Simulation summary

DFT (r2SCAN) gives AgCsO₆Ta₂ (R3m) an electronic permittivity of 5.22, a lowest optical vibration of 51 cm⁻¹, a highest vibration at Γ, with the longitudinal shift of 876 cm⁻¹ and a frequency of Ag in step with its own copies of 57 cm⁻¹.